Formula, Space group, Case, Method, Remark, Result
3C-silicon carbide, -, "Sb_C, defects of charge +1 at 1 × 10²⁰ cm⁻³, no scattering by free electrons or holes", HSE06 (partly with r2SCAN force constants) + T-matrix and Boltzmann transport, the same calculation in r2SCAN missed its lab check on dopants that give free carriers; the defect's scattering is probably a little low, mean phonon scattering rate at 2 THz due solely to defect-induced IFC changes 0.080 ns⁻¹; mean phonon scattering rate at 3 THz due solely to defect-induced IFC changes 0.46 ns⁻¹; mean phonon scattering rate at 4 THz due solely to defect-induced IFC changes 1.9 ns⁻¹; mean phonon scattering rate at 6 THz due solely to defect-induced IFC changes 18 ns⁻¹; mean phonon scattering rate at 8 THz due solely to defect-induced IFC changes 170 ns⁻¹; mean phonon scattering rate at 12 THz due solely to defect-induced IFC changes 91 ns⁻¹
ZnInGaO4, R3m, "Al on Ga's site, ordered model, neutral, 1e20 defects/cm³", HSE06 (partly with r2SCAN force constants) + T-matrix and Boltzmann transport, "the same calculation in r2SCAN missed its lab check; the real, disordered material conducts heat much less well", mean phonon scattering rate at 0.5 THz due solely to defect-induced IFC changes 0.00045 ns⁻¹; mean phonon scattering rate at 1 THz due solely to defect-induced IFC changes 0.0069 ns⁻¹; mean phonon scattering rate at 1.5 THz due solely to defect-induced IFC changes 0.037 ns⁻¹; mean phonon scattering rate at 2 THz due solely to defect-induced IFC changes 0.15 ns⁻¹; mean phonon scattering rate at 3 THz due solely to defect-induced IFC changes 4.4 ns⁻¹; mean phonon scattering rate at 4 THz due solely to defect-induced IFC changes 1.2 ns⁻¹